Simulation summary

## diffusion of Mg within the plane of the Σ3 (112)/[1-10] symmetric tilt GB of FCC Al
RPBE results
remark: the same calculation in r2SCAN missed its lab check; may depend on the cell's width
migration barrier of the Mg interstitial or interstitialcy (along [1-10]): 0.68 eV